formula & symmetry & case & method & remark & result & measured \\
\hline
Al$_{5}$PSb$_{4}$ & R3m & +0.5% biaxial strain parallel to (0001) & OFR2 & - & hole effective mass m$_{h}$* harmonically averaged over directions 0.220 m_e & - \\
Mo$_{3}$S$_{4}$Se$_{2}$ & Cm & -1.5% biaxial strain parallel to (001) & GFN1-xTB (tight binding) & doubtful: it relaxed to a cell whose proportions differ from the given one's by over 8% & calculated E$_{g}$ 1.12 eV & - \\
CrTe$_{3}$Se$_{8}$ & P$\bar{3}$m1 & - & PBEsol+SOC & - & total magnetic moment per atom 0.17 μ_B/atom & - \\
Ca2PtNiO6 & R-3 & - & hybrid DFT (HSE06) & - & calculated E$_{g}$ 1.07 eV & - \\
zinc-blende SiGe & F-43m & -2.4% uniaxial strain along [001] & PBEsol0 & - & calculated E$_{g}$ 1.29 eV & Si0.5Ge0.5 (alloy, amorphous): optical gap = 1.45 eV (film, hydrogenated a-Si,Ge:H, about 50 at.% Ge, glow discharge, Tauc plot) \\
V$_{5}$Pd & C2/m & -0.75% biaxial strain parallel to (001) & WC & - & calculated E$_{g}$ 0.00 eV & - \\
CsCl-type RhIn & - & [111] axis strained uniaxially by +1.5% & PBEsol+DMFT & - & largest screened d-shell local moment in the paramagnetic phase 0.086 μB; largest instantaneous d-shell moment m$_{inst}$ 1.144 μB; mass enhancement m*/m 1.145 & - \\
Y$_{3}$CuSe$_{6}$ & P$\bar{1}$ & under uniaxial strain of +3% in the [001] direction, other dimensions fixed & hybrid DFT (HSE06) & doubtful & calculated E$_{g}$ 0.20 eV & - \\